When orthorhombic SrMgAl2Sn intermetallic (Imm2) is calculated with r²SCAN, the interband contribution to ε2 at 0.5 eV is 38, the interband contribution to ε2 at 0.75 eV is 20, the interband contribution to ε2 at 1 eV is 16, the interband contribution to ε2 at 1.25 eV is 19, the interband contribution to ε2 at 1.5 eV is 21 and the interband contribution to ε2 at 2 eV is 26. When tetragonal BaIr2Sn2 intermetallic (I4/mmm) is calculated with r²SCAN, the interband contribution to ε2 at 3 eV is 11 and the interband contribution to ε2 at 5 eV is 7.0. When tetragonal CaCoGa6 intermetallic (P4/mmm) is calculated with r²SCAN, the interband contribution to ε2 at 3 eV is 20 and the interband contribution to ε2 at 5 eV is 7.3. We ran r²SCAN on SrLaAgZn (P4mm) and found that its interband contribution to ε2 at 3 eV is 6.5 and its interband contribution to ε2 at 5 eV is 4.2. We ran r²SCAN on cubic Ba2ZrVS6 (barium zirconium vanadium sulfide) (Fm-3m) and found that its interband contribution to ε2 at 3 eV is 8.7 and its interband contribution to ε2 at 5 eV is 4.9. When ScNi2In2 (P4/nmm) is calculated with r²SCAN, the interband contribution to ε2 at 3 eV is 13 and the interband contribution to ε2 at 5 eV is 6.9. We ran r²SCAN on orthorhombic Y3RuPt2 intermetallic (Cmmm) and found that its interband contribution to ε2 at 3 eV is 8.3 and its interband contribution to ε2 at 5 eV is 9.5. We ran r²SCAN on hexagonal V4GaC3 (vanadium gallium carbide) (P63/mmc) and found that its interband contribution to ε2 at 3 eV is 18 and its interband contribution to ε2 at 5 eV is 13. We ran r²SCAN on Sr3In2Sn9 (Immm) and found that its interband contribution to ε2 at 3 eV is 14 and its interband contribution to ε2 at 5 eV is 3.8. We ran r²SCAN on hexagonal CaCu2Zn intermetallic (P63/mmc) and found that its interband contribution to ε2 at 0.5 eV is 70, its interband contribution to ε2 at 0.75 eV is 22, its interband contribution to ε2 at 1 eV is 21, its interband contribution to ε2 at 1.25 eV is 8.2, its interband contribution to ε2 at 1.5 eV is 4.6 and its interband contribution to ε2 at 2 eV is 2.7. When Au8Sb (I4/mmm) is calculated with r²SCAN, the interband contribution to ε2 at 3 eV is 8.4 and the interband contribution to ε2 at 5 eV is 5.3. When orthorhombic TaNb4B6 (tantalum niobium boride) (Cmmm) is calculated with r²SCAN, the interband contribution to ε2 at 3 eV is 15 and the interband contribution to ε2 at 5 eV is 13. We ran r²SCAN on NbV5Mo2 (I4/mmm) and found that its interband contribution to ε2 at 0.5 eV is 84, its interband contribution to ε2 at 0.75 eV is 43, its interband contribution to ε2 at 1 eV is 30, its interband contribution to ε2 at 1.25 eV is 26, its interband contribution to ε2 at 1.5 eV is 25 and its interband contribution to ε2 at 2 eV is 26. When orthorhombic BaPd2Au10 intermetallic (Fmmm) is calculated with r²SCAN, the interband contribution to ε2 at 0.5 eV is 53, the interband contribution to ε2 at 0.75 eV is 37, the interband contribution to ε2 at 1 eV is 40, the interband contribution to ε2 at 1.25 eV is 27, the interband contribution to ε2 at 1.5 eV is 18 and the interband contribution to ε2 at 2 eV is 14. When tetragonal ScNiIr2 intermetallic (P4/mmm) is calculated with r²SCAN, the interband contribution to ε2 at 0.5 eV is 58, the interband contribution to ε2 at 0.75 eV is 65, the interband contribution to ε2 at 1 eV is 63, the interband contribution to ε2 at 1.25 eV is 48, the interband contribution to ε2 at 1.5 eV is 38 and the interband contribution to ε2 at 2 eV is 21. When orthorhombic Sr2PdPt2 intermetallic (Immm) is calculated with r²SCAN, the interband contribution to ε2 at 0.5 eV is 50, the interband contribution to ε2 at 0.75 eV is 28, the interband contribution to ε2 at 1 eV is 25, the interband contribution to ε2 at 1.25 eV is 16, the interband contribution to ε2 at 1.5 eV is 13 and the interband contribution to ε2 at 2 eV is 9.1. We ran r²SCAN on orthorhombic ScCoGa2 intermetallic (Cmcm) and found that its interband contribution to ε2 at 3 eV is 13 and its interband contribution to ε2 at 5 eV is 10. We ran r²SCAN on tetragonal Sc4HfIr5 intermetallic (P4/mmm) and found that its interband contribution to ε2 at 0.5 eV is 37, its interband contribution to ε2 at 0.75 eV is 42, its interband contribution to ε2 at 1 eV is 40, its interband contribution to ε2 at 1.25 eV is 35, its interband contribution to ε2 at 1.5 eV is 27 and its interband contribution to ε2 at 2 eV is 13. When tetragonal Sc2FePd intermetallic (P4/mmm) is calculated with r²SCAN, the interband contribution to ε2 at 0.5 eV is 20, the interband contribution to ε2 at 0.75 eV is 23, the interband contribution to ε2 at 1 eV is 29, the interband contribution to ε2 at 1.25 eV is 27, the interband contribution to ε2 at 1.5 eV is 20 and the interband contribution to ε2 at 2 eV is 12. We ran r²SCAN on orthorhombic BaNiIn2 intermetallic (Cmcm) and found that its interband contribution to ε2 at 3 eV is 11 and its interband contribution to ε2 at 5 eV is 5.8. We ran r²SCAN on cubic K4CePa3O12 (potassium cerium protactinium oxide) (Im-3m) and found that its interband contribution to ε2 at 0.5 eV is 0.34, its interband contribution to ε2 at 0.75 eV is 0.08, its interband contribution to ε2 at 1 eV is 0.08, its interband contribution to ε2 at 1.25 eV is 0.11, its interband contribution to ε2 at 1.5 eV is 0.40 and its interband contribution to ε2 at 2 eV is 0.20. We ran r²SCAN on orthorhombic La2Re3B7 (lanthanum rhenium boride) (Pcca) and found that its interband contribution to ε2 at 0.5 eV is 35, its interband contribution to ε2 at 0.75 eV is 31, its interband contribution to ε2 at 1 eV is 27, its interband contribution to ε2 at 1.25 eV is 26, its interband contribution to ε2 at 1.5 eV is 25 and its interband contribution to ε2 at 2 eV is 22. When tetragonal HfZn2Ga intermetallic (P4/mmm) is calculated with r²SCAN, the interband contribution to ε2 at 0.5 eV is 17, the interband contribution to ε2 at 0.75 eV is 18, the interband contribution to ε2 at 1 eV is 18, the interband contribution to ε2 at 1.25 eV is 18, the interband contribution to ε2 at 1.5 eV is 16 and the interband contribution to ε2 at 2 eV is 16. When orthorhombic Au2CuGa intermetallic (Amm2) is calculated with r²SCAN, the interband contribution to ε2 at 0.5 eV is 50, the interband contribution to ε2 at 0.75 eV is 38, the interband contribution to ε2 at 1 eV is 25, the interband contribution to ε2 at 1.25 eV is 25, the interband contribution to ε2 at 1.5 eV is 30 and the interband contribution to ε2 at 2 eV is 16.